Computed values

Compound & Space group & Case & Functional & Remark & Formation energy relative to the most stable C site in the extreme Lu-rich limit, where a native defect has zero formation energy [eV] & Formation energy relative to the most stable C site in the extreme Si-rich limit, where a native defect has zero formation energy [eV] & Relative formation energy of C (most stable site = 0) at chemical potentials midway between the two limits [eV] \\
\hline
lutetium monosilicide & Cmcm, no. 63 & C_Si center & DFT-PBEsol & not checked against measurements & 0.00 & 2.47 & 0.70 \\